DFT results

With PBEsol+U, we obtain for pyrophanite (MnTiO₃) a total magnetic moment per atom of 0.00 μB/atom.

With DFT-PBEsol, we obtain for FeCo2Sn3 (Cmmm) a total magnetic moment per atom of 0.27 μB/atom.

With PBE+D3(BJ), we obtain for VZrS₂Se₂ (P3̄m1, no. 164) a total magnetic moment per atom of 0.18 μB/atom.

Calculations on Sr₂ScCoO₅ (Ima2, no. 46) with DFT (r2SCAN) yield a total magnetic moment per atom of 0.00 μB/atom.